According to r²SCAN+rVV10, the reaction Si-H* + Si(nPr)Cl3 → Si-Si(nPr)Cl2* + HCl (ligand exchange on a hydrogen-ended surface) on Si(100)-(2×1), with one H on each dimer atom (1.18 nm² cell) (remark: not checked against measurements) has a pre-reaction adsorption energy, negative when bound of -0.36 eV, a ΔE_rxn from the separated reactants to the separated products of 0.51 eV, a pre-desorption reaction energy, from separated reactants to adsorbed products of 0.30 eV and a ΔE_des of the gaseous product of 0.21 eV.